r2SCAN+rVV10 predicts that the (111) facet of Zn4Sb2Te3 (space group P21212) (remark: may be polar) has a surface energy of 0.5 J/m².
r2SCAN+rVV10 predicts that the (110) facet of CdZnGe2As4 (space group I-4) has a surface energy of 0.8 J/m².
r2SCAN+U predicts that CrTaO4 (space group P2/m) has a volume of 11 Å³ per atom.
r²SCAN predicts that the (-111) facet of SmAc3Be4O10 (space group P1) has a surface energy of 1.2 J/m².